Computed values

Crystal & Symmetry & System & Theory & Remark & Result \\
\hline
orthorhombic V11Cr (010) & Cmmm & 6.3 Å film & DFT (PBEsol) & - & density of states within about 0.2 eV of the Fermi energy 1.534 states/eV per atom \\
tetragonal Ni2ZrGe2 (100) & P4/nmm & 5.7 Å film & HSE06 hybrid DFT & - & density of states within about 0.2 eV of the Fermi energy 0.504 states/eV per atom \\
MnFe2PdNi2 & - & (110) slab, about 7 Å thick (on the ordered crystal's own axes) & HSEsol & - & density of states within about 0.2 eV of the Fermi energy 0.303 states/eV per atom; spin polarization near E_F -35.38 %; maximum local spin moment 4.260 μB \\
monoclinic Ag4Zn (110) & C2/m & 10.2 Å film & vdW-DF3-opt2 & - & density of states within about 0.2 eV of the Fermi energy 0.326 states/eV per atom \\
tetragonal BaAg2Bi2 (100) & P4/nmm & 4.9 Å film & HSE12s & doubtful & density of states within about 0.2 eV of the Fermi energy 0.234 states/eV per atom \\
orthorhombic PdAl3 (100) & Pnma & 10.1 Å film & DFT-LDA & doubtful: the cells may differ in a second way, such as a distortion that only some of them made, so their differences needn't come from the stated change & density of states within about 0.2 eV of the Fermi energy 0.334 states/eV per atom \\
hexagonal Y3CBi (10-10) & P63/mmc & 17.5 Å film & r2SCAN meta-GGA & - & density of states within about 0.2 eV of the Fermi energy 0.866 states/eV per atom \\
trigonal Y3ZnGa2 (10-10) & P-3m1 & 12.9 Å film & HSE06 hybrid DFT & - & density of states within about 0.2 eV of the Fermi energy 0.539 states/eV per atom \\
monoclinic TaPt2Se3Te3 (010) & Cm & 5.8 Å film & HSE06 hybrid DFT & - & density of states within about 0.2 eV of the Fermi energy 0.229 states/eV per atom \\
orthorhombic Au8In2Ge (001) & Immm & 5.9 Å film & DFT (PBEsol) & doubtful & density of states within about 0.2 eV of the Fermi energy 0.343 states/eV per atom \\
NiBiSe & - & (001) slab, about 9 Å thick, with As for the outermost Bi & DFT-LDA & - & density of states within about 0.2 eV of the Fermi energy 0.557 states/eV per atom \\
orthorhombic Ag3SiTe4 (110) & Pmn21 & 11.3 Å film & DFT-LDA & - & density of states within about 0.2 eV of the Fermi energy 0.620 states/eV per atom \\